{"compound": "4H-SiC", "space_group": "P63mc", "system": "Be on Si's site next to interstitial H, 4H polytype, charge -1, nearly C3v symmetry", "method": "PBEsol at r2SCAN's lattice", "hydrogen–carbon bond distance in the defect center [Å]": 1.099, "beryllium–hydrogen bond distance in the defect center [Å]": 1.565}